hydroxylated α-Al2O3 (0001) facet with bridge-bonded OH at a surface concentration of 15.3/nm², surface O atom (bonded to H and 2 Al, and to Ga of the adsorbate; 0.1 Å above the adsorbate-free surface's top heavy atom) beside the adsorbed product of the step O-H* + O-GaEt2* → (O)2GaEt* + C2H6 (earlier: GaEt3 binds at O-H and loses Et as C2H6), areal coverage of 0.73 per square nanometer by r2SCAN+rVV10 (remark: the product may have lower forms) -> O–H bond length 0.96 angstrom, smallest bonded O–Al distance 1.88 angstrom, O-Al bond length (max) 2.08 angstrom, substrate–adsorbate bond distance d(O–Ga) 2.04 angstrom